Ti$_{2}$PbO$_{5}$ (Pbam); r2SCAN meta-GGA; shear modulus 61 GPa; Young's modulus 161 GPa
PbPoO$_{3}$ (Cc); r2SCAN meta-GGA; shear modulus 12 GPa; Young's modulus 34 GPa
PbZnP$_{8}$ (P4/nmm), temperature: 600, doping: 19; r2SCAN with spin-orbit coupling; conductivity mass with 10¹⁹ electrons per cm³ at 600 K 0.16 mₑ; peak power factor with electrons at 600 K for 10 fs 7.3 μW/(cm K²); peak power factor with electrons at 600 K for 10 fs along the best axis 10.3 μW/(cm K²); conductivity mass with 10¹⁹ holes per cm³ at 600 K 0.42 mₑ; peak power factor with holes at 600 K for 10 fs 33.1 μW/(cm K²); peak power factor with holes at 600 K for 10 fs along the best axis 49.5 μW/(cm K²)
Sr3Bi2O (Pbam), temperature: 300, bands: hse06, doping: 20; Boltzmann transport at a constant relaxation time (r2SCAN's bands fitted to HSE06's, with spin-orbit coupling); Seebeck coefficient with 10²⁰ electrons per cm³ at 300 K from the bands alone -171 μV/K; conductivity mass with 10²⁰ electrons per cm³ at 300 K 0.49 mₑ; complexity factor with 10²⁰ electrons per cm³ at 300 K 6.1; peak power factor with electrons at 300 K for 10 fs 17.1 μW/(cm K²); peak power factor with electrons at 300 K for 10 fs along the best axis 37.4 μW/(cm K²); ratio of the best axis's peak power factor with electrons at 300 K to the worst axis's at that doping 9.1
Al$_{4}$BeTe$_{7}$(20-1) surface (P2$_{1}$); r2SCAN meta-GGA; surface energy 0.26 J/m²
TiGe$_{7}$O$_{16}$ (P-4); r2SCAN meta-GGA; lattice thermal conductivity along a at 300 K by the Boltzmann equation in r2SCAN 7.28 W/(m K); lattice thermal conductivity along b at 300 K by the Boltzmann equation in r2SCAN 7.28 W/(m K); lattice thermal conductivity along c at 300 K by the Boltzmann equation in r2SCAN 3.39 W/(m K); free path beyond which half of the heat is carried at 300 K by the Boltzmann equation in r2SCAN 16.0 nm; mean lattice thermal conductivity with one isotope of each element at 300 K by the Boltzmann equation in r2SCAN 6.06 W/(m K); share of the heat-carrying phonons' scattering that is by four-phonon collisions at 300 K by the Boltzmann equation in r2SCAN 44.0 %
Hg3IrO6 (R-3); r2SCAN meta-GGA; bulk modulus 56 GPa
CaBi (P63/mmc); rev-vdW-DF2; density 6.16 g/cm³; energy above competing phases 15 meV/atom; states at Fermi level 0.11 per eV per atom
tungsten(VI) oxide (WO$_{3}$) (R3), (10-14) surface; r2SCAN+U; surface energy 0.61 J/m²
Al$_{2}$Mo$_{3}$Ge$_{4}$ (C2); r2SCAN meta-GGA; volume 14.9 Å³ per atom
GaPrCsPS$_{2}$ (Cmcm); r2SCAN+rVV10; formation energy -1.45 eV per atom
Be$_{2}$W (P6$_{3}$/mmc); r2SCAN meta-GGA; bulk modulus 229 GPa
GaAlB$_{2}$O$_{6}$ (R-3); r2SCAN meta-GGA; shear modulus 134 GPa; Young's modulus 334 GPa
Au$_{4}$TiZr$_{2}$ (I4/mmm); r2SCAN meta-GGA; density 12.97 g/cm³; energy above competing phases 57 meV/atom; cohesive energy 4.79 eV/atom; states at Fermi level 0.44 per eV per atom
Zr6Ti2Re (C2/m), (310) surface; r2SCAN meta-GGA; work function 4.09 eV
Mn6Al6Si5 (I4/mmm); r2SCAN+rVV10; net magnetic moment 0.00 μB per atom